First-principles data

## the gas-phase ion-pair formation e⁻ + SiF(OSiH3) → Si(OSiH3)⁺ + F⁻ + e⁻
PBE0-D3(BJ)//ωB97X-D3(BJ) results
remark: not checked against measurements
thermodynamic energy threshold E_thr at 0 K: 9.49 eV

## gaseous Ni(MeCp)2
r²SCAN-D4//PBE0-D3(BJ) results
broken-symmetry singlet–triplet energy difference, E(BS singlet) − E(triplet): 33.4 kJ mol⁻¹

## amorphous oxide of Ga and Zn in the atomic ratio 5:1, Zn atom (bonded to 4 O; 2.94 Å from the defect) at interstitial H (charge -1; as H on metal; nearest metals Ga at 1.7 Å, Ga at 2.0 Å, Ga at 2.5 Å, Zn at 2.9 Å and Ga at 3.1 Å)
DFT-r2SCAN results
remark: such values missed their lab check; a learned potential made the glass; usually not the lowest form at this charge
nuclear quadrupole coupling constant C_Q of ⁶⁷Zn: -23.7 MHz
EFG asymmetry parameter η: 0.85

## bond scission CH₃OH(a) → CH₃O(a) + H(a) on Ru(0001) with an ethylbenzene adlayer of 1.3 molecules/nm², 1.59 nm² cell, PhEt: ethylbenzene
rev-vdW-DF2 results
length of the breaking O-H bond in the transition state: 1.41 Å
magnitude of the TS imaginary frequency with the slab atoms held fixed: 1151 1/cm
q_ads(TS), net Bader charge: -0.40 e
ZPVE correction to the forward barrier height: -0.23 eV

## gas-phase dissociative electron attachment e⁻ + SnMe2(NH2) → SnMe2 + NH2⁻
PBE0-D3(BJ)//ωB97X-D3(BJ) results
remark: not checked against measurements
thermodynamic energy threshold E_thr at 0 K: 1.58 eV

## polar orthorhombic Hf₀.₅Zr₀.₅O₂ (space group 29) with a cation-site Ce fraction of 6.25%, (001) thin film, in-plane biaxial strain +2%, one Hf₁₅Zr₁₅Ce₂O₆₄ quasirandom supercell, homogeneous ferroelectric switching with the path passing through the tetragonal polymorph
DFT-r2SCAN results
remark: not checked against measurements; the tetragonal structure is no minimum here, so the path may pass by others
end-point energy difference of the switching path (final minus initial) at fixed dopant arrangement: 3.0 meV per formula unit
spontaneous polarisation along c, taken as half the switched charge: 40.8 μC cm⁻²

## pristine Cu(111), AlCl3 adsorbed on a full inhibitor layer of butanethiol (bound by BuSH → C4H9S* + ½ H2; 6.1 per nm²), less one molecule per cell,, surface cell area 1.48 nm²
transition-state theory on optB88-vdW//r²SCAN+rVV10 results
remark: not checked against measurements; the adsorbed precursor has a lower state, perhaps behind a barrier; with estimated vibrations
Arrhenius activation energy E_a,des for desorption of the intact molecule, T = 250 °C: 0.54 eV
base-10 logarithm of the rate constant for desorption of the intact molecule in s⁻¹ at 150 °C: 9.6
base-10 logarithm of the rate constant for desorption of the intact molecule in s⁻¹ at 250 °C: 10.9
base-10 logarithm of the rate constant for desorption of the intact molecule in s⁻¹ at 350 °C: 11.7

## HCl + Si(CH₃)(OSiH₃)₃ → CH₄ + SiCl(OSiH₃)₃ transition state (gas phase), singlet path; second reactant: a molecular model of a methyl; surface modeled: a low-k organosilicate
ωB97X-D3(BJ) results
d(H–Cl) of the breaking bond: 1.90 Å
H–Cl Mayer BO (bond being broken): 0.25
d(Si–C) of the breaking bond: 2.18 Å
Si–C Mayer BO (bond being broken): 0.52
interatomic distance R(H-C) of the incipient bond: 1.19 Å
forming-bond H-C Mayer BO: 0.61

## the reaction MoNCl4* → MoCl4* + N* on Mo/N-terminated β-Mo2N(001)
optB88-vdW//rev-vdW-DF2 results
remark: this method puts whole depositions too far uphill
ΔE_rxn (species adsorbed separately): -0.96 eV

## Cl segregated to the coincidence interface between Ir(111) and TiN(001), one impurity atom per 1.02 nm², near-coincidence match of 16:11 surface cells, in-plane rotation 4.3°, misfit accommodated by straining TiN 3.6% and 0.3%
DFT-r2SCAN results
remark: not checked against measurements; an idealized interface, with no sites tried inside the TiN
solute free-surface segregation energy, TiN fracture surface vs bulk Ir substitutional site (negative if favourable): -7.05 eV

## wurtzite-type CoO(0001) surface with a bridging OH coverage of 5.7 nm⁻² (model of the native oxide of Co), reaction MoCl5 → MoCl5* (between the inhibitors) at a full inhibitor layer of aniline (bound by aniline + OH* → C6H6N* + H2O; 3.6 per nm²), surface cell area 1.40 nm²
optB88-vdW//r²SCAN+rVV10 results
remark: not checked against measurements; its electronic state is in doubt; the top may be a constrained point on the way into the layer; this method nearly closes the oxide's gap
energy of the transition state with respect to the separated reactants: -1.24 eV

## AlSrGe (P6̄m2), r2SCAN-optimized geometry
DFT-HSE06 results
remark: the lattice has imaginary phonons at 295 K in one or more functionals
⟨v_F⟩: 7.23 ×10⁵ m/s

## gaseous GeCl2(NMe2)2, name: dichlorobis(dimethylamino)germane
PBE0-D3(BJ)//ωB97X-D3(BJ) results
remark: not checked against measurements
VIE: 8.35 eV
adiabatic ionization potential: 7.87 eV
adiabatic electron affinity EA_ad: 0.93 eV
VDE (anion): 2.51 eV

## non-crystalline SiO₂ with 4.1 surface OH groups per square nanometer, reaction Mo(cht)(CO)3 → Mo(cht)(CO)2* + CO (Mo(cht)(CO)3 = tricarbonyl(cycloheptatriene)molybdenum) at a full inhibitor layer of butylphosphonic acid (bound by BuPO3H2 + OH* → PC4H10O3* + H2O; 3.4 per nm²), less one molecule per cell,, 1.45 nm² surface unit cell, gas-phase pressure of 10 Pa
transition-state theory on optB88-vdW//r²SCAN+rVV10 results
remark: not checked against measurements; a spectator ligand has slipped on or left its metal; from a constrained structure, not a true saddle; one patch of a glass that a learned potential made; the slab has a lower form; with estimated vibrations
log₁₀ of the net reaction rate per surface site (s⁻¹) at 150 °C, side reactions ignored: -15.5
log₁₀ of the net reaction rate per surface site (s⁻¹) at 250 °C, side reactions ignored: -12.8
log₁₀ of the net reaction rate per surface site (s⁻¹) at 350 °C, side reactions ignored: -10.9

## reaction C6H6* → cyclo[CCHCHCHCHCH]* + H* on Ru/Si-terminated CsCl-type RuSi(110)
r²SCAN+rVV10//rev-vdW-DF2 results
remark: the same calculation in rev-vdW-DF2 missed its lab check; the barrier may be too low, as DFT didn't follow the whole path
barrier height from the adsorbed reactant to the transition state: 1.18 eV
E_a,app (from the gas-phase reactant): 0.35 eV

## SiF4 adsorbed on Mo(111)
rev-vdW-DF2 results
length of the longest F-Si bond within the adsorbed species: 1.58 Å

## distorted form of the adsorbate-free c-TaN(100) surface, Si atom (in SiH2; bonded to 2 H, and to N and 2 Ta of the surface) of reacted trisilylamine (split into SiH2 (on N and Ta), 3 × H (on Ta) and H4NSi2 (on N and Ta)), adsorbate coverage of 0.65 per nm²
r²SCAN ΔSCF on r²SCAN+rVV10 geometries results
remark: its lab check passed, but had no case like this; the thin slab distorts; the surface is metastable, as it has a lower form; the slab is probably too thin, so it may be 0.4 eV off; other products may be lower
binding energy of the Si 2p3/2 photoemission line (zero at the Fermi level, calibrated using one measured line): 100.32 eV

## interstitial oxygen in amorphous indium gallium zinc oxide (In:Ga:Zn = 3:1:1), at a site where it rests at charge 0 as a peroxide ion, with O bonded to Zn at 2.00 Å, In at 2.19 Å, In at 2.21 Å, and O bonded to In at 2.33 Å, In at 2.42 Å, Zn at 2.50 Å, In at 2.55 Å, Fermi level at the conduction band minimum, against ½O2
DFT-HSE06 results
remark: a learned potential made the glass; not checked against measurements, and a related check on crystals missed; one site in one model
formation energy of the defect in the 0 charge state: 1.04 eV
formation energy of the defect in the -2 charge state: -0.40 eV

## w-aluminium nitride, Si on the Al site, charge 0, spin 1/2, about Cs symmetry, nucleus: N with 4 Al at 1.87 to 1.88 Å, 3.52 Å from the atom with the most spin
r²SCAN on HSE06 geometries results
remark: this charge is never the stable one; in a test radical the isotropic part was over 25% off the all-electron value
isotropic hyperfine parameter A_iso of ¹⁴N: 26.5 MHz
axial part b of the ¹⁴N hyperfine interaction (A∥ = a_iso + 2b): 1.30 MHz

## HfZrO4 (Pc), Ti on Hf's site next to interstitial H, an ordered alloy, in its lowest form at each charge
DD-r²SCAN results
remark: not checked against measurements
(+/0) charge transition level above the VBM: 3.66 eV
pressure coefficient of ε(+1/0) − E_V: 21 meV/GPa
linear pressure coefficient of E_CBM − ε(+1/0): -7 meV/GPa

## low-density non-crystalline InGaZnO₄ (mass density 5.24 g/cm³), Zn atom (neighbours O at 1.95, 1.96, 1.99 and 2.01 Å; nearest metal In at 2.89 Å; 2.93 Å from the defect) at interstitial H (charge +1; as a hydroxyl; nearest metals Ga at 2.4 Å, Zn at 2.5 Å, In at 2.9 Å, Zn at 2.9 Å and Zn at 3.0 Å)
HSE06 on r²SCAN geometries results
remark: such values missed their lab check; a learned potential made the glass; includes a lasting rearrangement of the glass
nuclear quadrupole coupling constant C_Q of ⁶⁷Zn: 28.4 MHz
EFG asymmetry parameter η: 0.07

## zinc-blende Si₀.₅Ge₀.₅ (F4̄3m), vacant Si site complexed with P on the Ge site, an ordered alloy, charge -2, spin 1/2, about Cs symmetry, nucleus: Ge with 4 Si at 2.41 to 2.44 Å, 4.19 Å from the atom with the most spin, mean of 2 alike
r²SCAN on HSE06 geometries results
spin density integrated over the atom's Voronoi cell: 0.030 electrons

## isolated Rh adatom at an In-alloyed A-type step edge on Rh(111) (In in alternate edge sites)
DFT-PBEsol results
remark: the same calculation in r2SCAN+rVV10 missed its lab check on barriers; the added element's arrangement is assumed
upper-terrace diffusion barrier (hopping): 0.161 eV
edge-diffusion activation barrier at the lower step edge (hop mechanism): 0.758 eV
interlayer hopping barrier E_a, upper step edge → lower terrace: 1.078 eV
Ehrlich–Schwoebel barrier for hopping (step-descent saddle energy minus terrace saddle energy): 0.903 eV
step-descent barrier by exchange, from the upper step edge: 0.187 eV
ES barrier for descent by exchange, E_saddle(step) − E_saddle(terrace): 0.012 eV

## gaseous Si(iPr)F3, name: trifluoro(isopropyl)silane
CCSD(T)//ωB97X-D3(BJ) results
remark: the ion is at best metastable; a dipole-bound anion wouldn't show in this basis
adiabatic electron affinity EA_ad: -0.97 eV

## clean m-HfO₂(1̄11), one impact of a neutral 50 eV Ar atom, incident along the normal, aimed at a point 0.1 Å from the highest Hf atom, on a line that passes 1.69 Å from O at the top and 0.10 Å from Hf 0.9 Å below the top, slab at 0 K, at the moment of the greatest force on the projectile
PBEsol on r²SCAN geometries results
remark: not checked against measurements; the pseudopotentials make the closest collision's repulsion too high; one trajectory, not a mean
potential energy referenced to the undisturbed surface and a distant projectile: 40.24 eV

## isolated neutral Mn–Sb atom pair, lowest-lying state found, measured from the free-atom dissociation limit
scalar-relativistic Hartree-Fock results
remark: not checked against measurements
interatomic potential energy U(r) at r = 0.3 Å: 8117.8 eV
interatomic potential energy U(r) at r = 0.35 Å: 5483.2 eV
interatomic potential energy U(r) at r = 0.4 Å: 3843.8 eV
interatomic potential energy U(r) at r = 0.45 Å: 2784.3 eV
interatomic potential energy U(r) at r = 0.5 Å: 2038.1 eV
interatomic potential energy U(r) at r = 0.6 Å: 1096.8 eV

## bare Ir(111) surface, surface Ir atom (bonded to 9 Ir, and to Cl and Hf of the adsorbate; 0.1 Å above the adsorbate-free surface's top heavy atom) beside the adsorbed product of the step HfCl4 → HfCl3* + Cl*, adsorbate coverage of 0.98 per nm²
r²SCAN ΔSCF on r²SCAN+rVV10 geometries results
remark: its lab check passed, but had no case like this; the product may have lower forms
binding energy of the Ir 4f7/2 photoemission line (zero at the Fermi level, calibrated using one measured line): 60.46 eV
Ir 4f7/2 core-level shift with respect to the substrate line: -0.34 eV
initial-state contribution to the Ir 4f7/2 core-level shift relative to the substrate peak: -0.35 eV
Ir 4f7/2 core-level shift from the substrate line (final-state part only): 0.01 eV

## MoOI4 adsorbed on Si-terminated hexagonal MoSi2(10-11)
r²SCAN+rVV10//rev-vdW-DF2 results
remark: the same calculation in rev-vdW-DF2 missed its lab check on binding energies
adsorption Gibbs free energy ΔG_ads(T, p) at T = 200 °C and p = 10 Pa, harmonic approximation: -2.87 eV
adsorption Gibbs free energy ΔG_ads(T, p) at T = 300 °C and p = 10 Pa, harmonic approximation: -2.57 eV
adsorption Gibbs free energy ΔG_ads(T, p) at T = 400 °C and p = 10 Pa, harmonic approximation: -2.27 eV

## wurtzite CdS (P63mc), interstitial Co
DFT-HSE06 results
remark: a lower state may be missing; this method missed its lab check on levels
ZPL of the conduction-band-to-defect transition (initial charge state +2): 1.24 eV
relaxation energy for electron capture in charge state +2: 0.51 eV
emission peak energy for radiative electron capture in charge state +2: 0.73 eV
emission FWHM at 300 K for electron capture in charge state +2: 0.40 eV

## t-HfO₂ (space group P42/nmc) co-doped with 6.25% Al and 3.12% Si on cation sites plus 1.56% compensating V_O per O site, unstressed, disorder represented by a single Hf₂₉Al₂SiO₆₃ quasirandom cell
DFT (LDA) results
remark: the same calculation in r2SCAN+rVV10 missed its lab check; the tetragonal cell is distorted, and is tetragonal only on average
energy above the polar orthorhombic phase (Pca2_1): -25.1 meV per formula unit

## gas-phase EI fragmentation pathway OsF₆ + e⁻ → OsF₅ + F⁺ + 2e⁻
B2GP-PLYP-D3(BJ)//ωB97X-D3(BJ) results
remark: not checked against measurements
thermodynamic energy threshold E_thr at 0 K: 20.80 eV

## GeCl₄(s), molecular crystal, SG P21/c, 4 f.u./primitive cell
rev-vdW-DF2 results
average Ge–Cl bond length: 2.135 Å
closest intermolecular Ge···Cl contact: 4.01 Å
intermolecular d_min(Cl···Cl): 3.68 Å